When the gas-phase reaction RuO4 → RuO3 + O is calculated with a collision-limit estimate on CCSD(T)//PBE0-D3(BJ) (remark: not checked against measurements), the maximum possible log10 k∞ at 200 °C, k∞ in s⁻¹ is -22.5, the maximum possible log10 k∞ at 300 °C, k∞ in s⁻¹ is -15.4 and the maximum possible log10 k∞ at 400 °C, k∞ in s⁻¹ is -10.4. We ran r2SCAN+rVV10 on the reaction Si-F + NH3 → Si-NH2 + HF of one molecule with one Si-F bond in fluorosilicate glass (SiOF) with 7 atomic percent fluorine (model composition Si36F8O68) (at one 1.58 Å bond picked for a low product, with the attacked Si bonded to 1 F and 3 O, and the leaving F to 1 Si, before the molecule comes) (remark: the glass is a bond-switching model) and found that its Bader effective charge of the Si being attacked is 3.28 e and its AIM charge on the departing fluorine atom is -0.84 e. We ran r2SCAN+rVV10 on one Nb atom on substrate-free monolayer 1H-MoS2 with a Mo-centred vacancy complex that includes all six S neighbours, three from each face (remark: not checked against measurements; the empty opening is metastable; leaving the opening costs more) and found that its energy barrier for passing through the monolayer from the landing site is 0.63 eV. When polar orthorhombic HfO2 (space group 29) with cation-site Al at 12.5% and compensating O vacancies on 3.12% of the O sublattice ((001) film at -2% biaxial strain, one quasi-random Hf28Al4O62 cell, single domain, axis 1 the long one and 3 along the polarization as counted from fluorite) is calculated with r²SCAN (remark: not checked against measurements; a more distorted form of the stress-free polar phase is lower), the C44 is 88 GPa, the C55 is 57 GPa and the C66 is 115 GPa. We ran rev-vdW-DF2 on SiH2F2(ads) → SiHF2(ads) + H(ads) on Si-terminated RhSi(011) (MnP type, axes b < a < c) (remark: this method missed its lab check; the barrier may be too low, as DFT didn't follow the whole path) and found that its energy barrier for the surface reaction from the adsorbed initial state is 0.01 eV and its E_a,app (from the gas-phase reactant) is -0.53 eV. When the initial uptake of bis(ethylcyclopentadienyl)ruthenium after the inhibitor pyridine (100 Pa; a full layer wherever it stays) on clean TiN(100) slab versus an a-Si3N4 slab with mixed termination (4.3 NH2 + 4.3 NH per nm²) (precursor at 10 Pa) is calculated with transition-state theory on rev-vdW-DF2//r2SCAN+rVV10 (no better than guessing on published processes) (remark: this method missed its lab check on sticking probabilities; first steps on ideal surfaces, not a film's selectivity; one patch of a glass that a learned potential made; the slab has a lower form; this approach missed its lab check on selectivity; uptake on Si3N4 is rough; uptake on TiN(100) may be too low), the decimal log of the ratio of uptake rates on TiN(100) and on Si3N4 at 150 °C is -75.4, the decimal log of the ratio of uptake rates on TiN(100) and on Si3N4 at 250 °C is -60.9 and the decimal log of the ratio of uptake rates on TiN(100) and on Si3N4 at 350 °C is -51.0. We ran ωB97M(2)//PBE0-D3(BJ) on gaseous RhBr2 and found that its BS-doublet energy relative to the quartet state is 40.4 kJ/mol. We ran RPBE//rev-vdW-DF2 on HCOO adsorbed on the Ir (211) facet (remark: the same calculation in rev-vdW-DF2 missed its lab check) and found that its ΔE_f (vs. H2O(g), CH4(g), H2(g)) is 1.18 eV. We ran one-shot HSE06 on r2SCAN+rVV10 orbitals and geometries on a free-standing rutile (P42/mnm) TiO2(110) slab with 4 cation layers (2×1 cell, with 1 NH3 taken up on each face per 38 Å² cell) (remark: not checked against measurements; these methods wrongly put other TiO2 phases below rutile) and found that its total energy referenced to the bulk P42/mnm rutile phase and isolated NH3 molecules (T = 0 K) is 27.5 meV per cation. We ran HSE06 on a pair made of F incorporated on the O sublattice and a F interstitial (F_O–F_i) in IGZO (No. 10) (Ga and Zn ordered in rows, charge +2, spin 1, on the O site with 2 Ga and 2 Zn at a mean 1.99 Å, about C1 symmetry, nucleus: O with 1 Ga at 1.90 Å and 2 Zn at 2.00 Å, 6.61 Å from the atom with the most spin) (remark: the defect's images may have set the spin's place) and found that its p contribution to the site's PAW-sphere spin magnetisation is 0.386 electrons. When a pair made of a N vacancy and a H interstitial (V_N–H_i) in sinoite (disilicon dinitride oxide) (charge -1, spin 1/2, about C1 symmetry, nucleus: Si with 1 O at 1.63 Å and 3 N at 1.72 to 1.73 Å, 3.13 Å from the atom with the most spin) is calculated with r2SCAN on HSE06 geometries (remark: this charge is never the stable one; the isotropic part lacks core polarization), the ²⁹Si isotropic hf coupling (A_xx + A_yy + A_zz)/3 is -49.9 MHz and the anisotropic ²⁹Si hyperfine constant b (A∥ = a + 2b) is -2.99 MHz. When the reaction CoCl2* + SiH3* → CoCl* + SiH3Cl* on Co(0001) is calculated with harmonic transition-state theory on RPBE//rev-vdW-DF2 (remark: no saddle was found on the path; a reactant or product has no intact minimum), the log10(k_f/s⁻¹) at 200 °C, per site at unit coverages is 3.3, the log10(k_f/s⁻¹) at 300 °C, per site at unit coverages is 5.6 and the log10(k_f/s⁻¹) at 400 °C, per site at unit coverages is 7.2.